First-principles data

Formula & Symmetry & Case & Theory & Remark & Result \\
\hline
C15 Laves phase BaPd2 & Fd-3m & holes & r²SCAN + spin-orbit coupling & The undoped crystal's own electrons and holes change the coefficient by 10 μV/K or more up to 10²⁰ per cm³ at 300 K, up to 10²⁰ at 600 K and up to 10²¹ at 900 K, and the second set's often at heavier doping and lower temperature too. Those values, of which some even have their sign reversed, hang on the overlap, and on giving electrons and holes the same relaxation time. HSE06 gives these bands no gap & (S²σ/τ)_max at T = 300 K 0.34 ×10¹⁰ W/(m K² s); (S²σ/τ)_max at T = 600 K 1.2 ×10¹⁰ W/(m K² s); (S²σ/τ)_max at T = 900 K 1.6 ×10¹⁰ W/(m K² s) \\
GaMg$_{2}$PN$_{4}$ & Pmn2$_{1}$ & hole carriers & HSE06 + spin-orbit coupling & - & (S²σ/τ)_max at T = 300 K 16 ×10¹⁰ W/(m K² s); (S²σ/τ)_max at T = 600 K 28 ×10¹⁰ W/(m K² s); (S²σ/τ)_max at T = 900 K 36 ×10¹⁰ W/(m K² s) \\
Mg$_{3}$Ba$_{2}$Si$_{4}$ & C2/m & electron transport & HSE06 + spin-orbit coupling & - & (S²σ/τ)_max at T = 300 K 10 ×10¹⁰ W/(m K² s); (S²σ/τ)_max at T = 600 K 17 ×10¹⁰ W/(m K² s); (S²σ/τ)_max at T = 900 K 17 ×10¹⁰ W/(m K² s) \\
InBa$_{2}$AsS$_{5}$ & Cmc2$_{1}$ & electron transport & r²SCAN + spin-orbit coupling & - & (S²σ/τ)_max at T = 300 K 12 ×10¹⁰ W/(m K² s); (S²σ/τ)_max at T = 600 K 22 ×10¹⁰ W/(m K² s); (S²σ/τ)_max at T = 900 K 29 ×10¹⁰ W/(m K² s) \\
α-UO$_{4}$H$_{2}$ & - & hole carriers & HSE06 + spin-orbit coupling & - & (S²σ/τ)_max at T = 300 K 5.5 ×10¹⁰ W/(m K² s); (S²σ/τ)_max at T = 600 K 18 ×10¹⁰ W/(m K² s); (S²σ/τ)_max at T = 900 K 30 ×10¹⁰ W/(m K² s) \\
SnPb$_{3}$Te$_{4}$ & Pm$\bar{3}$m & electron transport & HSE06 + spin-orbit coupling & - & (PF/τ)_max (600 K, abs(S) ≥ 100 μV/K) 14 ×10¹⁰ W/(m K² s); (PF/τ)_max (900 K, abs(S) ≥ 100 μV/K) 33 ×10¹⁰ W/(m K² s) \\
Ba$_{4}$O$_{3}$F$_{2}$ & C2/m & hole carriers & HSE06 + spin-orbit coupling & The holes are so heavy that they may hop rather than move in bands, which the calculation assumes & (S²σ/τ)_max at T = 300 K 8.9 ×10¹⁰ W/(m K² s); (S²σ/τ)_max at T = 600 K 11 ×10¹⁰ W/(m K² s); (S²σ/τ)_max at T = 900 K 11 ×10¹⁰ W/(m K² s) \\
Mg2ZrSnO6 & R3 & electrons & HSE06 + spin-orbit coupling & - & (PF/τ)_max (300 K, abs(S) ≥ 100 μV/K) 3.1 ×10¹⁰ W/(m K² s) \\